Calculated properties

Q: What does r²SCAN give for tetragonal La2Pt4AlSn3 in P-4m2?
A: The nearest-neighbour Pt–Al distance is 2.62 Å, the nearest-neighbour Pt–Sn distance is 2.62 Å and the nearest-neighbour La–Sn distance is 3.46 Å.

Q: What does r2SCAN+rVV10 give for tetragonal ordered GaSb0.75As0.25 in I-42m?
A: The nearest-neighbour Ga–As distance is 2.47 Å and the nearest-neighbour Ga–Sb distance is 2.63 Å.

Task: estimate the r²SCAN result for tetragonal La3Ru2Au in P4/mmm.
Answer: nearest-neighbour La–Ru distance 3.02 Å and nearest-neighbour La–Au distance 3.28 Å

Q: What does r²SCAN give for RbPd(SO4)2 in C2/m?
A: The nearest-neighbour S–O distance is 1.45 Å, the nearest-neighbour Pd–O distance is 2.03 Å and the nearest-neighbour Rb–O distance is 2.96 Å.

Q: What does r²SCAN give for rhombohedral Rb4TlY3O8 in R-3m?
A: The nearest-neighbour Y–O distance is 2.31 Å, the nearest-neighbour Tl–O distance is 2.36 Å and the nearest-neighbour Rb–O distance is 2.86 Å.

Task: estimate the r2SCAN+rVV10 result for RbUZrTe5 in Pmma.
Answer: nearest-neighbour Zr–Te distance 2.89 Å, nearest-neighbour U–Te distance 3.12 Å, first-neighbor distance r(Te–Te) 3.14 Å and nearest-neighbour Rb–Te distance 3.86 Å

Q: What does r2SCAN+U+rVV10 give for triclinic Tl3Fe2Cl8 in P-1?
A: The nearest-neighbour Fe–Cl distance is 2.24 Å and the nearest-neighbour Tl–Cl distance is 3.08 Å.

Task: estimate the r2SCAN+rVV10 result for monoclinic ordered Cs0.5Rb0.5NH2 in Pm.
Answer: nearest-neighbour N–H distance 1.02 Å, nearest-neighbour Cs–N distance 3.02 Å and nearest-neighbour Rb–N distance 3.10 Å

Q: What does r²SCAN give for hexagonal La3Rh9Sn3Si2 in P-62m?
A: The nearest-neighbour Rh–Si distance is 2.42 Å, the first-neighbor distance r(Rh–Rh) is 2.73 Å, the nearest-neighbour Rh–Sn distance is 2.76 Å and the nearest-neighbour La–Rh distance is 2.95 Å.

Task: estimate the r2SCAN+rVV10 result for monoclinic BaPbHgO2Br2 in Cm.
Answer: nearest-neighbour Hg–O distance 2.02 Å, nearest-neighbour Pb–O distance 2.29 Å, nearest-neighbour Ba–O distance 2.61 Å and nearest-neighbour Hg–Br distance 3.24 Å

Q: What does r²SCAN give for monoclinic YbGeF7 in P21?
A: The nearest-neighbour Ge–F distance is 1.79 Å and the nearest-neighbour Yb–F distance is 2.12 Å.

Task: estimate the r²SCAN result for SrAg4Ge2 in Cmmm.
Answer: first-neighbor distance r(Ge–Ge) 2.49 Å, nearest-neighbour Ag–Ge distance 2.64 Å and nearest-neighbour Sr–Ge distance 3.38 Å

Q: What does r²SCAN give for Y4MgAgAl2 in R-3m?
A: The nearest-neighbour Y–Ag distance is 3.07 Å, the nearest-neighbour Y–Al distance is 3.10 Å and the nearest-neighbour Y–Mg distance is 3.21 Å.

Task: estimate the r²SCAN result for V12AlSb3 in Pmmm.
Answer: first-neighbor distance r(V–V) 2.28 Å, nearest-neighbour V–Al distance 2.66 Å and nearest-neighbour V–Sb distance 2.73 Å

Q: What does r²SCAN give for TlCoNpS3 in Cmcm?
A: The nearest-neighbour Co–S distance is 2.26 Å, the nearest-neighbour Np–S distance is 2.71 Å and the nearest-neighbour Tl–S distance is 3.22 Å.

Q: What does r2SCAN+rVV10 give for orthorhombic RbLaMgTe3 in Cmcm?
A: The nearest-neighbour Mg–Te distance is 2.76 Å, the nearest-neighbour La–Te distance is 3.23 Å and the nearest-neighbour Rb–Te distance is 3.68 Å.